First-principles data

In6NP2As3 in P1, No. 1, neutral vacancy on the In sublattice (VIn) (site 2 of 6), cell size N_atoms = 24 / DFT-r2SCAN / mean outward displacement of first-shell atoms from the defect site: -0.198 Å / maximum change in position of a host atom: 0.405 Å
MgCd4HgS6 in Cm, No. 8, neutral vacancy on the S sublattice (VS) (site 6 of 6), cell size N_atoms = 36 / DFT-HSE06 / mean outward displacement of first-shell atoms from the defect site: -0.278 Å / maximum change in position of a host atom: 0.555 Å
Ni6In2SnSb in Pmm2, No. 25, neutral vacancy on the Ni sublattice (VNi) (next to 2 In, 6 Ni, 2 Sb and 1 Sn), cell size N_atoms = 30 / DFT-r2SCAN / mean outward displacement of first-shell atoms from the defect site: -0.069 Å / maximum change in position of a host atom: 0.234 Å
TaCu2Al in P4mm, No. 99, neutral Al on the Ta site (AlTa), cell size N_atoms = 32 / DFT-r2SCAN / mean outward displacement of first-shell atoms from the defect site: -0.009 Å / maximum change in position of a host atom: 0.095 Å